Computed values

crystal & symmetry & theory & calculated min. direct gap [eV] \\
\hline
LiTiNiAl & I-4m2, No. 119 & DFT (PBE) & 0.39 \\